DFT results

crystal, symmetry, system, theory, remark, result
LuSi, Cmcm, C on Si's site, LAK + defect scattering theory, not checked against measurements; another form has nearly the same energy, direction-averaged residual resistivity per atomic percent in the dilute limit 21.5 μΩ cm per at.%
a-InGaZnO (In:Ga:Zn = 1:2:1), -, "Zn atom (with a share of the trapped electrons; neighbours O at 1.97, 2.02 and 2.22 Å; nearest metal Ga at 2.44 Å; 2.02 Å from the defect) at an O vacancy holding one H (charge -1; as H on metal; the missing O was bonded to 3 Ga; nearest metals Ga at 1.4 Å, Zn at 2.0 Å, Ga at 2.3 Å, Zn at 3.0 Å and Ga at 3.2 Å)", HSE06 on r2SCAN geometries, "such values missed their lab check; a learned potential made the glass; metals trap two of the electrons, and in HSE06 such forms are almost never as stable as charge +1; the sign means little, as η is near 1", C_Q(⁶⁷Zn) -29.5 MHz; quadrupole asymmetry parameter η 0.88
gas-phase reaction SnMe3(NHMe) → SnMe3 + NHMe, -, -, CCSD(T)//PBE0-D3(BJ), not checked against measurements, BDE at 298 K 295.3 kJ/mol
fluorinated (-111) facet of m-HfO2 carrying 18.3 F per square nanometre, -, "ligand transfer F* + Ga(CH3)3 → CH3* + GaF(CH3)2, which hands CH3 to a top Hf atom (originally bonded to 5 F and 3 O), simulation cell with a 1.31 nm² cross-section parallel to the surface", ωB97M-V//r2SCAN+rVV10, "r2SCAN+rVV10 missed its lab check on barriers; a lower path may exist; the starting site has a lower form; the surface is metastable, as it has a lower form", "activation barrier relative to the adsorbed state 0.71 eV; TS energy relative to separated reactants 0.10 eV; reverse activation barrier relative to the adsorbed products 0.08 eV; maximum energy climb along the path through desorption, from any state to a later one 1.57 eV"
cubic GaN (gallium nitride), F-43m, "Ga-site Si at the (111) ISF, charge state +1", PBEsol on r2SCAN geometries, not checked against measurements, "dopant segregation energy at the site closest to the fault plane, taken from the side of the polar fault with the lower dopant energy, negative values meaning segregation is favored 0.094 eV; minimum segregation energy over sites near the planar fault, for the side of the polar fault on which the defect has the lower energy, negative if bound to the fault 0.009 eV"
amorphous SiO2 with 4.1 OH per nm², -, "reaction [C6H4N3]* + Mo(CO)6 → [C6H4N3]Mo(CO)5* + CO at a full inhibitor layer of benzotriazole (bound by benzotriazole + OH* → C6H4N3* + H2O; 2.1 per nm²), less one molecule per cell,, 1.45 nm² cell", ωB97M-V//r2SCAN+rVV10, "not checked against measurements; from a constrained structure, not a true saddle; one patch of a glass that a learned potential made; the reference layer relaxed to a lower form; the slab has a lower form", TS energy relative to separated reactants 0.88 eV; activation energy from the adsorbed state 1.52 eV
RhOBr⁻(g) → RhBr⁻(g) + O(g), -, -, ωB97M-V//ωB97X-D3(BJ), "not checked against measurements; unsure, as CCSD(T) disagrees", dissociation energy at 0 K 4.96 eV
clean Cu(111), -, "ordered monolayer of the sulfonic acid C6H6O3S (R-SO3H → RSO3* + ½ H2, R = phenyl), molecular coverage 4.55 nm⁻², 2 per periodic cell", rev-vdW-DF2, -, mean number of surface anchoring bonds 3 per molecule; average O–Cu bond length (molecule–surface) 2.17 angstrom
amorphous In-Ga-Zn oxide (In:Ga:Zn = 5:1:6), -, "H atom (neighbours Zn at 1.74 Å (which has 4 O); nearest O at 2.26 and 2.46 Å) at interstitial H (charge 0; as H on metal; nearest metals Zn at 1.7 Å, In at 2.5 Å, Zn at 3.1 Å, In at 3.1 Å and In at 3.3 Å)", HSE06 on r2SCAN geometries, a learned potential made the glass; the structure isn't a minimum in HSE06; this form is never the stable one in HSE06, ¹H Fermi contact hyperfine coupling 875 MHz; principal value of A(¹H) with the smallest magnitude 872 MHz; ¹H hyperfine interaction along the principal axis of second-strongest coupling 875 MHz; largest-magnitude principal value of the ¹H hyperfine tensor 879 MHz
"hydroxylated wurtzite ZnO(0001), with 5.6 bridging OH per nm²", -, "reaction O-H* + InMe3 → O-InMe2* + CH4 (first ligand exchange), 1.08 nm² cell", r2SCAN+rVV10, this method missed its lab check on barriers; the polar slab has an unscreened field, "activation barrier relative to the adsorbed state 0.79 eV; transition state energy with respect to the isolated reactants -0.58 eV; E_a,rev (from adsorbed products) 1.67 eV"
H interstitial in amorphous In-Ga-Zn-O (In:Ga:Zn = 3:2:1), -, "averaged across samples, E_F at the CBM, relative to half the H2 energy", HSE06 (relaxed in HSE06), "a learned potential made the glass; the activation energy is too high, to judge by measurements", "combined formation (lowest) and long-range migration energy, E_f + E_b, in the +1 charge state 0.17 eV"
a free-standing (001) film of 2 cation layers cut from tetragonal (P42/nmc) ZrO2, -, "indexed on a 3.6 × 3.6 × 5.2 Å cell, with 2 H2O taken up on each face per 26 Å² cell", r2SCAN+rVV10, "not checked against measurements; the film left that phase as it relaxed, and what it became depends on the search", excess stress per surface in the direction of the 5.08 Å cell edge (positive values tensile) -1.38 N/m; half the slab's total excess 2D stress perpendicular to the 5.08 Å lattice vector (tensile positive) -2.84 N/m; absolute in-plane excess shear stress per surface parallel to the 5.08 Å cell edge 0.00 N/m
"Cd-doped GaN (P63mc, 2.78% of Ga sites substituted, 1.2×10²¹ cm⁻³)", -, "non-SOC calculation, ordered array of neutral impurities, host at its undoped r2SCAN lattice constants", LAK on r2SCAN geometries, not checked against measurements; its carriers are neither clearly free nor bound, net magnetisation per impurity atom 0.95 μB; local spin moment m_Cd 0.06 μB; local magnetic moment on the neighbors of Cd 0.43 μB
clean Al0.5Ga0.5N (10-10), -, "reaction NH3(g) → NH2* + H* (dissociative adsorption; NH2 goes to the Ga atom and H to the N atom) at two bonded surface atoms (bare Ga and bare N), cell cross-section 1.27 nm² parallel to the surface", transition-state theory on HSE06-D3(BJ)//r2SCAN+rVV10, r2SCAN+rVV10 missed its lab check on barriers; one random arrangement of the alloy; the adsorbed state is at another site, log10 of the rate constant in s⁻¹ from the adsorbed state at 700 °C 7.9; log10 of the rate constant in s⁻¹ from the adsorbed state at 900 °C 8.8; log10 of the rate constant in s⁻¹ from the adsorbed state at 1100 °C 9.5
gaseous ReMe4, -, name: tetramethylrhenium, binary-encounter-Bethe (BEB) theory on Hartree-Fock orbitals with an ωB97M-V threshold, not checked against measurements; Hartree-Fock's electronic state may differ from DFT's, electron-impact ionisation rate coefficient for Maxwellian electrons at kT = 2 eV 8.8e-16 m³/s; electron-impact ionisation rate coefficient for Maxwellian electrons at kT = 3 eV 5e-15 m³/s; electron-impact ionisation rate coefficient for Maxwellian electrons at kT = 5 eV 2.8e-14 m³/s; electron-impact ionisation rate coefficient for Maxwellian electrons at kT = 10 eV 1.3e-13 m³/s
a-InGaZnO (In:Ga:Zn = 2:1:2), -, "O atom (bonded to 2 Ga and 1 Zn; 2.90 Å from the defect) at interstitial H (charge -1; as H on metal; nearest metals Zn at 1.5 Å, Zn at 1.9 Å, Zn at 2.3 Å, In at 2.7 Å and Zn at 3.3 Å)", r²SCAN, "not checked against measurements; a learned potential made the glass; usually not the lowest form at this charge; includes a lasting rearrangement of the glass; without the cell's charged background, about 0.2 eV higher per unit of positive charge; with the core hole its sign may differ", "O 1s binding energy shift without final-state effects, relative to the O average in the defect-free film 0.01 eV; ΔE_B(O 1s, initial state) with respect to the same site in the defect-free cell 0.10 eV"
[Co(HPO4)(H2O)5]+ (solvent: water), -, "octahedral, singlet, ligand bound by 1 phosphoryl O, protonated at phosphoryl O; ligand, in any protonation state: phosphate", B3LYP-D4/C-PCM with 12 explicit outer waters, -, mean length of the Co–O bonds to the ligand's phosphoryl donors 1.895 angstrom; average Co–OH₂ bond length 1.927 angstrom; n_HB donated to outer-shell waters 9; number of hydrogen bonds accepted from outer-sphere water molecules 5
H-terminated Ge(110) (one H per surface Ge atom), -, "etch step (*Ge)(*GeH)2GeH + H2O(g) + H2O(g) → (*GeH)2GeH(OH) + *GeH + H2O(g) (H2O breaking the Ge-Ge back bond, with a second H2O as the proton's relay), computational cell spanning 1.36 nm² in the surface plane", r2SCAN+rVV10, -, length of the newly formed Ge–O bond in the product 1.81 angstrom; length of the newly formed Ge–H bond in the product 1.54 angstrom
amorphous Ga-Zn oxide (Ga:Zn = 1:2), -, "Zn atom (bonded to 4 O at 1.94 to 2.00 Å), defect-free, quenched sample 2", r²SCAN, such values missed their lab check; a learned potential made the glass, C_Q(⁶⁷Zn) 13.1 MHz; quadrupole asymmetry parameter η 0.64
isolated He⁰–Mn⁰ atom pair, -, most stable electronic state found within the spin-unrestricted approach, scalar-relativistic CCSD(T), unlike r2SCAN's, difference between the numbers of majority- and minority-spin electrons at 0.35 Å 3
θ-alumina, -, "Al-site vacancy (V(Al)), lowest-energy configuration for each charge state", DD-r2SCAN, the supercell may bias an open shell's anisotropy; not checked against measurements, "dE_f/dε_∥ ((001) biaxial strain, tension positive, charge state -1, E_F = E_VBM) 178 meV/%; strain sensitivity of the charged-state formation energy at the VBM, q = -1, uniaxial tensile stress along [100], signed per unit tensile strain 8 meV/%"
4H-silicon carbide, P6_3mc, "Cl–vacancy defect pair (Cl(C)–V(C)), 4H polytype, charge +2, spin 1/2, on the quasi-cubic site of C and the quasi-cubic site of C, about C1 symmetry, nucleus: Cl with 3 Si at 2.23 to 2.29 Å, part of the defect, 3.59 Å from the atom with the most spin", r2SCAN on HSE06 geometries, the isotropic part lacks core polarization; in a test radical the isotropic part was over 25% off the all-electron value, ³⁵Cl isotropic HFCC -7.92 MHz; anisotropic ³⁵Cl hyperfine parameter b (A∥ = a + 2b) -0.46 MHz
the aqueous cleavage of the Y-O bond of Y(OH)F(H2O)-OY(OH)2(H2O) (a cluster model of Y2O3) by HF2⁻, -, "3 further explicit waters, etchant at 1 mol/L, a path on which the metal first binds the new group", ωB97M-V/SMD//B3LYP-D4, "this method missed its lab check; includes the metal's uptake of water; the metal may hold too few waters; forms with a further bridge, which can be much lower, were left out", "ΔG of the reactant complex vs. separated reactants (25 °C) -90.6 kJ/mol; first transition-state free energy referenced to the reactants at infinite separation (yttrium–fluorine bond formation, 25 °C) -74.2 kJ/mol; relative Gibbs energy of intermediate 1 (bond intact, new group other than H2O on the metal center, 25 °C, separated reactants = 0) -119.5 kJ/mol; ΔG of TS2 vs. separated reactants (Y–F formation, 25 °C) -82.1 kJ/mol; relative Gibbs energy ΔG of INT2 (bond uncleaved, incoming non-water group bound to the metal, 25 °C, separated reactants as zero) -132.7 kJ/mol; ΔG(separated reactants → product complex) at 25 °C -93.1 kJ/mol"
F at the Σ5 (210)/[001] symmetric tilt GB in body-centred cubic Mo, -, areal solute density 1/0.89 nm⁻², RPBE, the same calculation in r2SCAN missed its lab check, "ΔE_seg for the most stable segregation site, bulk Mo substitutional reference (negative = attractive) -2.45 eV"